Simulation summary

| Compound | System | Functional | Remark | Result |
|---|---|---|---|---|
| 5-ML MoS2 with AbA/CaC/AcA/CbC/BcB interlayer registry | stacking listed bottom to top, anions in uppercase | r2SCAN+rVV10 | not checked against measurements | per-interface interlayer cohesive energy 22.24 meV/Å²; ΔV (top vacuum − bottom vacuum) -1.0 mV; out-of-plane 2D polarization (positive upward) -0.009 pC/m |
| a 4-layer stack of BN in Ab Bc Cb Ba stacking | sites lettered from the bottom, anions in capitals | LDA | not checked against measurements; the LDA lacks long-range dispersion | per-interface interlayer cohesive energy 10.21 meV/Å² |
| a bilayer of α-In2Se3 (fourfold side down) sliding from AbBcA BaAcB to AbBcA CbBaC stacking | sites lettered from the bottom, anions in capitals | optB86b-vdW | not checked against measurements; rough, as the gap is nearly or fully closed; a layer's own planes slip at some shifts, so it may keep its form only by symmetry; sensitive to the choice of valence shells | interlayer binding energy (in AbBcA CbBaC stacking) 19.91 meV/Å²; peak interlayer shear stress (out of AbBcA CbBaC stacking) 358 MPa |
| 5-layer stack of InSe in AbbA BccB AbbA BccB AbbA stacking | stacking listed bottom to top, anions in uppercase | r2SCAN+rVV10 | not checked against measurements | per-interface interlayer cohesive energy 14.89 meV/Å²; ΔV (top vacuum − bottom vacuum) 0.0 mV; out-of-plane 2D polarization (positive upward) 0.000 pC/m |
| stack of α-In2Se3-type In2S3 (fourfold side up), α-In2Se3-type In2S3 (fourfold side down) and α-In2Se3-type In2S3 (fourfold side down) (bottom to top) in AcBbA BcCaB CaAbC stacking | stacking listed bottom to top, anions in uppercase | r2SCAN+rVV10 | not checked against measurements; rough, as the gap is nearly or fully closed | per-interface interlayer cohesive energy 15.63 meV/Å²; ΔV (top vacuum − bottom vacuum) -1317.4 mV; out-of-plane 2D polarization (positive upward) -11.665 pC/m |
| trilayer with MoS2 as the bottom and middle layers, WS2 as the top layer and AbA CaC AcA stacking order | site letters run upward, cations lowercase and anions uppercase, layers constrained to equal in-plane lattice constants | LDA | not checked against measurements; the LDA lacks long-range dispersion | per-interface interlayer cohesive energy 12.80 meV/Å² |
| 2L WS2 (R-type, AbA BcB → AbA CaC sliding) | +2% in-plane biaxial strain, sites labeled bottom to top, uppercase for anions and lowercase for cations | optB86b-vdW | not checked against measurements; sensitive to the choice of valence shells | interlayer BE 24.45 meV/Å²; potential energy barrier for sliding one layer over the other 15.76 meV per unit cell; interlayer sliding barrier per unit area 1.742 meV/Å²; critical shear stress for interlayer sliding 474 MPa |
| a 4-layer stack of MoSe2 in AbA BcB CbC AcA stacking | sites lettered from the bottom, anions in capitals | LDA | not checked against measurements; the LDA lacks long-range dispersion | per-interface interlayer cohesive energy 13.13 meV/Å² |